GeSbTe₃ (R3m, #160), -0.8% uniaxial strain along [1-100] by hybrid DFT (HSE06) → D(E) averaged from about 0.2 eV below to about 0.2 eV above EF 0.474 states/eV per atom
Ti4TaAg3 (P4/mmm) by hybrid DFT (HSE06) → D(E) averaged from about 0.2 eV below to about 0.2 eV above EF 0.739 states/eV per atom
AlB2-type tantalum diboride (P6/mmm, #191) by hybrid DFT (HSE06) → D(E) averaged from about 0.2 eV below to about 0.2 eV above EF 0.279 states/eV per atom, mean magnitude of the group velocity on the Fermi surface 10.33 10⁵ m/s
B2 RhMn, on the lattice of RhGa by HSE12s → D(E) averaged from about 0.2 eV below to about 0.2 eV above EF 0.339 states/eV per atom, spin polarisation near the Fermi level -17.42 %, largest on-site spin moment 4.321 Bohr magnetons [experiment: unstrained RhMn (tetragonal CuAu (L1_0) type, P4/mmm): ordered moment = 2.3 μB (for Mn, 77 K, neutron diffraction)]
Ta₃Cr₂ (R3̄m, #166) by DFT (PBEsol) → D(E) averaged from about 0.2 eV below to about 0.2 eV above EF 0.845 states/eV per atom, polycrystalline shear modulus in the Voigt-Reuss-Hill approximation 67.13 GPa, Hill Young's modulus EH 183.3 GPa, second-order elastic constant C11 301.6 GPa, second-order elastic constant C12 192.9 GPa, second-order elastic constant C13 193.1 GPa
TiAuAl (P6̄m2, #187) by BEEF-vdW → D(E) averaged from about 0.2 eV below to about 0.2 eV above EF 0.844 states/eV per atom, mean magnitude of the group velocity on the Fermi surface 2.917 10⁵ m/s, energy difference ΔE with respect to the F4̄3m phase -83.48 meV per atom
Ga₃N₂As (P3m1, #156) by AM05 → D(E) averaged from about 0.2 eV below to about 0.2 eV above EF 0.124 states/eV per atom
VFe₃ (Pm3̄m, #221), -0.5% uniaxial strain along [111] by r²SCAN+SOC (remark: doubtful) → D(E) averaged from about 0.2 eV below to about 0.2 eV above EF 0.868 states/eV per atom, largest on-site spin moment 2.402 Bohr magnetons, maximum absolute site-resolved orbital moment m_orb 0.068 Bohr magnetons
Nb3In (Pm-3n), at 12 GPa by MS0 → D(E) averaged from about 0.2 eV below to about 0.2 eV above EF 1.325 states/eV per atom
Ta2Nb2CN (P3m1), -2% biaxial strain in the (11-20) plane by r²SCAN+SOC → D(E) averaged from about 0.2 eV below to about 0.2 eV above EF 0.356 states/eV per atom, E_strain 18.36 meV per atom, mean biaxial stress (tension positive) -11.15 GPa
YMn₂Si₂ (I4/mmm, #139), on the lattice of ScMn2Si2 by hybrid DFT (HSE06) → D(E) averaged from about 0.2 eV below to about 0.2 eV above EF 0.226 states/eV per atom, spin polarisation near the Fermi level -24.61 %, largest on-site spin moment 3.964 Bohr magnetons [experiment: unstrained YMn2Si2 (I4/mmm): ordered moment = 2.4 μB (for Mn)]
LaAuAl (P-62m) by WC → D(E) averaged from about 0.2 eV below to about 0.2 eV above EF 0.497 states/eV per atom
LaCuSi (P6̄m2, #187) by r²SCAN-L → D(E) averaged from about 0.2 eV below to about 0.2 eV above EF 0.684 states/eV per atom, mean magnitude of the group velocity on the Fermi surface 2.353 10⁵ m/s
NbCuNi₆ (Cmmm, #65), at 8 GPa by DFT (PBEsol) → D(E) averaged from about 0.2 eV below to about 0.2 eV above EF 1.027 states/eV per atom
Pd₂CuIn (P4/mmm, #123) by DFT (LDA) → D(E) averaged from about 0.2 eV below to about 0.2 eV above EF 0.217 states/eV per atom, mean magnitude of the group velocity on the Fermi surface 6.666 10⁵ m/s
Mg2In (I4/mmm) by AM05 (remark: doubtful) → D(E) averaged from about 0.2 eV below to about 0.2 eV above EF 0.378 states/eV per atom
AuGa (P63/mmc), on the lattice of AuSn by DFT (r2SCAN) → D(E) averaged from about 0.2 eV below to about 0.2 eV above EF 0.571 states/eV per atom, mean magnitude of the group velocity on the Fermi surface 7.206 10⁵ m/s, directionally averaged bare plasma frequency 6.504 eV, Drude ħω_p (ab-plane component) 6.767 eV, unscreened plasma frequency along c 5.944 eV, directionally averaged resistivity–mean free path product 10.53 10⁻¹⁶ Ω m²
TiNbVW (F-43m), +1.5% biaxial strain in the (001) plane by PBEsol+SOC → D(E) averaged from about 0.2 eV below to about 0.2 eV above EF 1.705 states/eV per atom, mean magnitude of the group velocity on the Fermi surface 3.650 10⁵ m/s
CaGa₂Si₂ (P3̄m1, #164), on the lattice of LaGa2Si2 by DFT (PBEsol) → D(E) averaged from about 0.2 eV below to about 0.2 eV above EF 0.338 states/eV per atom, directionally averaged bare plasma frequency 4.213 eV, Drude ħω_p (ab-plane component) 4.545 eV, unscreened plasma frequency along c 3.455 eV, directionally averaged resistivity–mean free path product 19.80 10⁻¹⁶ Ω m², ρλ perpendicular to the c-axis 17.35 10⁻¹⁶ Ω m²
Ca2Pd3As (R-3m) by WC → D(E) averaged from about 0.2 eV below to about 0.2 eV above EF 0.434 states/eV per atom
KSrNb₂O₆ (P4/mmm, #123) by DFT (r2SCAN) → D(E) averaged from about 0.2 eV below to about 0.2 eV above EF 0.180 states/eV per atom
SrFePtP2 (I-4m2) by optB88-vdW → D(E) averaged from about 0.2 eV below to about 0.2 eV above EF 0.651 states/eV per atom
MoAu (Cmme, #67) by DFT (LDA) → D(E) averaged from about 0.2 eV below to about 0.2 eV above EF 0.675 states/eV per atom, mean magnitude of the group velocity on the Fermi surface 5.295 10⁵ m/s
rock-salt bismuth monoselenide by LDA+SOC → D(E) averaged from about 0.2 eV below to about 0.2 eV above EF 0.536 states/eV per atom, mean magnitude of the group velocity on the Fermi surface 9.473 10⁵ m/s
NbWTiC₃ (Amm2, #38) by LAK → D(E) averaged from about 0.2 eV below to about 0.2 eV above EF 0.599 states/eV per atom
zirconium monogermanide (Cmcm, #63) by DFT (r2SCAN) → D(E) averaged from about 0.2 eV below to about 0.2 eV above EF 0.335 states/eV per atom, mean magnitude of the group velocity on the Fermi surface 4.307 10⁵ m/s
Ni₆SiAs (P4/mmm, #123) by WC (remark: doubtful: the average over energy may be far from the value at the Fermi level itself, and can even change the other way) → D(E) averaged from about 0.2 eV below to about 0.2 eV above EF 0.608 states/eV per atom
V3B4 (Immm) by MVS → D(E) averaged from about 0.2 eV below to about 0.2 eV above EF 0.387 states/eV per atom
FeCr2S4 (C2/m), -1.6% biaxial strain in the (001) plane by optB88-vdW → D(E) averaged from about 0.2 eV below to about 0.2 eV above EF 0.695 states/eV per atom
NiTa₇ (P4/mmm, #123) by DFT (r2SCAN) → D(E) averaged from about 0.2 eV below to about 0.2 eV above EF 0.676 states/eV per atom
Sc₃Zn₄Si₂ (P6̄2m, #189) by HSE12s → D(E) averaged from about 0.2 eV below to about 0.2 eV above EF 0.306 states/eV per atom
CaCu₃B (P4mm, #99), on the lattice of CaPd3B by DFT (r2SCAN) → D(E) averaged from about 0.2 eV below to about 0.2 eV above EF 0.372 states/eV per atom